DFT results

La6Au5Ga in Immm was studied in DFT (r2SCAN), where its heat of formation equals -0.80 eV atom⁻¹.

Within r2SCAN+U, FeCaSrBaO$_6$ in F-43m is found to have a heat of formation of -2.34 eV atom⁻¹.

Within DFT (r2SCAN), Rh$_2$CaSiP in I4mm is found to have a heat of formation of -1.09 eV atom⁻¹.

Ga$_3$CuPt$_4$Ca$_2$ in P-4m2 was studied in DFT (r2SCAN), where its heat of formation equals -0.87 eV atom⁻¹.

Within DFT (r2SCAN), W$_4$TaGe$_2$Si$_8$ in I4/mmm is found to have a heat of formation of -0.25 eV atom⁻¹.

Within DFT (r2SCAN), VMnCuS$_4$ in Imma is found to have a heat of formation of -0.92 eV atom⁻¹.

FeZr$_2$Sc in Immm was studied in DFT (r2SCAN), where its heat of formation equals 0.02 eV atom⁻¹.

Ag$_2$BAsS$_4$ in Pmn2$_1$ was studied in DFT (r2SCAN), where its heat of formation equals -0.19 eV atom⁻¹.

Within r2SCAN+rVV10, ReAg$_2$RbBr$_8$ in P-1 is found to have a heat of formation of -0.65 eV atom⁻¹.

SrYSi3 in Cmcm was studied in DFT (r2SCAN), where its heat of formation equals -0.58 eV atom⁻¹.

Nd3CuSiS7 in No. 173 was studied in DFT (r2SCAN), where its heat of formation equals -1.81 eV atom⁻¹.

Within r2SCAN+rVV10, AuYBaTe$_3$ in C2/m is found to have a heat of formation of -1.36 eV atom⁻¹.